Simulation summary

We ran r²SCAN+SOC on free carriers (electrons) in KSbP2S6 in P2_1, monoclinic and found that its thermoelectric power at 900 K and a carrier density of 1e+18 cm⁻³ is -736 μV K⁻¹, its thermoelectric power at 900 K and a carrier density of 1e+19 cm⁻³ is -537 μV K⁻¹, its thermoelectric power at 900 K and a carrier density of 1e+20 cm⁻³ is -338 μV K⁻¹ and its thermoelectric power at 900 K and a carrier density of 1e+21 cm⁻³ is -135 μV K⁻¹.
When free carriers (electrons) in BiNa3O3 in I-43m, cubic is calculated with r²SCAN+SOC (remark: The electrons are so heavy that they may hop rather than move in bands, which the calculation assumes), the thermoelectric power at 900 K and a carrier density of 1e+18 cm⁻³ is -774 μV K⁻¹, the thermoelectric power at 900 K and a carrier density of 1e+19 cm⁻³ is -576 μV K⁻¹, the thermoelectric power at 900 K and a carrier density of 1e+20 cm⁻³ is -377 μV K⁻¹ and the thermoelectric power at 900 K and a carrier density of 1e+21 cm⁻³ is -175 μV K⁻¹.
We ran HSE06+SOC on free carriers (electrons) in Zr3HfO8 in P-1, triclinic and found that its thermoelectric power at 900 K and a carrier density of 1e+18 cm⁻³ is -737 μV K⁻¹, its thermoelectric power at 900 K and a carrier density of 1e+19 cm⁻³ is -539 μV K⁻¹, its thermoelectric power at 900 K and a carrier density of 1e+20 cm⁻³ is -342 μV K⁻¹ and its thermoelectric power at 900 K and a carrier density of 1e+21 cm⁻³ is -158 μV K⁻¹.
When mobile holes (h⁺) in 2H-MoSe2 in P6_3/mmc, hexagonal is calculated with r²SCAN+SOC (remark: The undoped crystal's own electrons and holes change the coefficient by 10 μV/K or more up to 10¹⁸ per cm³ at 900 K, and the second set's often at heavier doping and lower temperature too. Those values hang on the gap, and on giving electrons and holes the same relaxation time. r2SCAN usually makes a gap too narrow. HSE06 gives these bands a gap of 1.37 eV), the thermoelectric power at 900 K and a carrier density of 1e+18 cm⁻³ is 418 μV K⁻¹, the thermoelectric power at 900 K and a carrier density of 1e+19 cm⁻³ is 444 μV K⁻¹, the thermoelectric power at 900 K and a carrier density of 1e+20 cm⁻³ is 257 μV K⁻¹ and the thermoelectric power at 900 K and a carrier density of 1e+21 cm⁻³ is 119 μV K⁻¹.